| Compound | Space group | Case | Method | Remark | Relative energy vs. the P4mm polymorph [meV per atom] |
|---|---|---|---|---|---|
| cubic barium titanium oxide | Pm-3m | started as Pmmm | SevenNet-0 (machine-learned potential) | - | 12.15 |
| cubic perovskite lead titanium oxide | - | started as Pmmm | DFT-PBEsol | doubtful: it includes the strain energy of another functional's geometry | 12.29 |